DFT results

| Formula | Case | Method | Remark | Shortest bond from adsorbate C to surface Ta [Å] | Shortest bond from adsorbate O to surface Ta [Å] | Largest change in C-O bond length on adsorption [Å] | Largest change in Ru-C bond length on adsorption [Å] |
|---|---|---|---|---|---|---|---|
| tricarbonyl(2,3-dimethylbutadiene)ruthenium adsorbed on bare θ-TaN(0001), ending in Ta | coverage 1.12 per nm², intact | r²SCAN+rVV10 | the surface is metastable, as it has a lower form | 2.14 | 2.14 | 0.312 | 0.178 |